Calculated properties

Crystal	Symmetry	Case	measured	Method	Remark	Result
AlPSSe3	P1	Br substituting for S, 1 in 8	-	r2SCAN meta-GGA	-	total spin moment m_s of the cell 1 μ_B; largest single-site spin moment (m_max) 0.262 μ_B
Al1 Bi1 S2(11-20) surface	R-3m	thickness t = 7.0 Å	-	r2SCAN+SOC	doubtful: it includes the strain energy of another functional's geometry	surface formation energy 0.28 J/m²
cesium selenide (Cs2Se)	Fdd2	(0 1 0) surface, thickness t = 4.8 Å	-	DFT (PBEsol)	-	avg. NN distance r_NN 3.498 Å; vertical distance between the film's topmost and bottommost nuclei 2.621 Å; smallest interatomic separation 3.498 Å
Hf1 Ni1 Si3 Ti1	Amm2	-	-	PBEsol+SOC	-	calculated energy band gap 0.00 eV
corundum-type indium(III) oxide	R-3c	Ir substituting for In, substitution level 1/12	undoped In2O3 (corundum (α), R-3c): optical gap = 3.7 eV	vdW-DF2	doubtful	calculated max. energy gap near E_F 1.291 eV
Cu1 Fe1 Sb1(1 0 0) surface	P4/nmm	thickness t = 7.7 Å	-	r2SCAN meta-GGA	-	magnetic moment 0.97 μB/atom
A15 Ta3Sn	-	Pb substituting for Ta, substitution level 1/24	-	HSE06 hybrid DFT	-	near-Fermi-level density of states (DOS, window half-width ≈ 0.4 eV) 0.542 states/eV per atom
ordered Hg0.4Zn0.6S0.8Se0.2(0 1 0) surface	Cm	thickness t = 7.9 Å	-	HSE06 hybrid DFT	-	calculated min. direct gap 2.425 eV
Nb4 Ni1	Fmmm	-	-	MACE-MPA-0 (machine-learned potential)	-	E_f -0.05 eV atom⁻¹
PdNi3B2	Fmm2	neutral Pd-on-Ni antisite (site 2 of 2), 36-atom cell	-	HSE06 hybrid DFT	-	near-Fermi-level density of states (DOS, window half-width ≈ 0.4 eV) 0.358 states/eV per atom
Mg1 Pd1 Rh1 Sc1	-	(110) thin film, around 11 angstroms thick, outermost magnesium swapped out for cadmium	-	v2-sregTM	-	WF 4.15 eV
TiIrP	P-62m	(10-10) surface, 10.7 Å film	-	DFT (PBEsol)	-	calculated energy band gap 0.00 eV
Ba1 In2 Pt1 Rh1	P4/nmm	neutral Ba monovacancy, periodic cell with 30 atoms	-	r2SCAN+SOC	-	near-Fermi-level density of states (DOS, window half-width ≈ 0.4 eV) 0.457 states/eV per atom
Li5CuO4	C2/m	neutral Li vacancy (site 2 of 3), 40-atom cell	-	r2SCAN meta-GGA	-	total spin moment m_s of the cell 1 μ_B; largest single-site spin moment (m_max) 0.193 μ_B
ordered Hg0.5Zn0.5S(0 1 0) surface	Pmc21	thickness t = 6.9 Å	-	HSEsol	doubtful: it includes the strain energy of another functional's geometry	surface formation energy 0.26 J/m²
In3 Sc12 Zr1	P4/mmm	Ga substituting for In (site 2 of 2), substitution level 1/6	-	r2SCAN meta-GGA	-	unit-cell edge length a 4.504 Å; c-axis lattice parameter 18.31 Å; mean dopant-site bond length (CN = 12) 3.169 Å; change in cell volume per atom -1.114 %
Cu1 In4 Pt2	R-3m	-	-	HSE06 hybrid DFT	-	near-Fermi-level density of states (DOS, window half-width ≈ 0.2 eV) 0.377 states/eV per atom
Hf2TaNbC4	R-3m	neutral C interstitial, 32-atom cell, from the pure elements	-	r2SCAN meta-GGA	-	formation energy 4.69 eV
Ni2 Pd1 Pt2 Ru1	I-4m2	-	-	HSE12	doubtful: the cells may be in different spin or electronic states, so their differences needn't come from the stated change	near-Fermi-level density of states (DOS, window half-width ≈ 0.4 eV) 0.338 states/eV per atom
Au1 S2 Sb1	P-1	neutral Sb-on-S antisite (2-fold site), periodic cell with 32 atoms	-	HSE06 hybrid DFT	-	calculated max. energy gap near E_F 0.403 eV; calculated occupied-unoccupied gap 0.000 eV
La2H5	I41/amd	(110) surface, 5.8 Å film	-	r2SCAN meta-GGA	-	WF 2.01 eV
As1 Au1 Ca1	P-6m2	-	-	HSE06 hybrid DFT	doubtful: it includes the strain energy of another functional's geometry	E_f -0.90 eV atom⁻¹
In2 Se1 Sn1(1 1 0) surface	I-42d	thickness t = 4.5 Å	-	DFT-LDA	-	EA 4.02 eV
RbK2OCl	P4/mbm	-	-	r2SCAN meta-GGA	-	E_f -1.57 eV atom⁻¹